r2SCAN ΔSCF on HSE06 geometries gives a Si atom (bonded to 4 O at 1.60 to 1.63 Å; 3.9 Å from the defect's centre; 1.7 Å into the amorphous SiO2 from the SiO2/HfO2 interface nearest the channel's upper face) at interstitial O (charge 0; 1.1 Å into the amorphous SiO2 from the Si/SiO2 interface at the channel's upper face) in a stack of HfO₂-on-SiO₂ dielectric stack on the (001) surface of silicon (remark: atoms' shifts narrowly missed their lab check; one small model of the interface; atoms move off their sites; the frozen core made Si's shifts 12% too large in test molecules; includes this model's interface dipole) a Si 2p core-level shift relative to the mean binding energy inside defect-free Si of 3.42 eV. HSE06 ΔSCF predicts that a Si atom (bonded to 4 C at 1.87 to 1.93 Å; 3.0 Å from the defect's centre; 3.8 Å into the 4H-SiC from the interface) at a Si vacancy (charge +1; spin moment 1 μB; 2.2 Å into the 4H-SiC from the interface) in a stack of SiO₂/4H-SiC(112̄0) (remark: atoms' shifts narrowly missed their lab check; one small model of the interface; the mean of any spin-split line; includes a wider rearrangement of the stack; atoms move off their sites; the frozen core made Si's shifts 12% too large in test molecules) has a Si 2p XPS chemical shift from the mean binding energy in the defect-free 4H-SiC interior of 0.48 eV. r2SCAN ΔSCF on HSE06 geometries gives a Si atom (bonded to 3 O at 1.61 to 1.62 Å and 1 N at 1.73 Å; 2.1 Å from the defect's centre; 1.7 Å into the amorphous SiO2 from the interface) at an N dangling bond (backed by two Si) with added F (charge 0; 2.1 Å into the amorphous SiO2 from the interface) in a stack of nitrided Si(001)/SiO₂ stack (remark: atoms' shifts narrowly missed their lab check; one small model of the interface; the frozen core made Si's shifts 12% too large in test molecules; includes this model's interface dipole) a Si 2p core-level shift relative to the mean binding energy inside defect-free Si of 3.66 eV. HSE06 ΔSCF gives a Si atom (bonded to 3 Si at 2.33 to 2.35 Å and 1 Ge at 2.39 Å; 3.2 Å from the defect's centre; 6.3 Å into the Si0.5Ge0.5 from the interface) at interstitial H (charge +1; 8.3 Å into the Si0.5Ge0.5 from the interface) in a stack of pseudomorphic Si0.5Ge0.5 on Si(001) (remark: atoms' shifts narrowly missed their lab check; one small model of the interface; the frozen core made Si's shifts 12% too large in test molecules) a ΔBE (Si 2p, same atom, with defect minus without) of 0.35 eV. HSE06 ΔSCF gives a Si atom (bonded to 1 N at 1.84 Å, 2 Si at 2.38 to 2.49 Å and 1 Ge at 2.53 Å; bonded to the added N; 1.8 Å into the Si0.75Ge0.25 from the Si0.75Ge0.25/SiO2 interface at the channel's upper face) at N on Si's site with added H (charge 0; 3.2 Å into the Si0.75Ge0.25 from the Si0.75Ge0.25/SiO2 interface at the channel's upper face) in a stack of HfO2/SiO2 on Si0.75Ge0.25(001) strained to Si (remark: atoms' shifts narrowly missed their lab check; one small model of the interface; the alloy is an ordered stand-in; the frozen core made Si's shifts 12% too large in test molecules) a ΔBE(Si 2p) vs. the interior average of defect-free Si₀.₇₅Ge₀.₂₅ of 0.97 eV.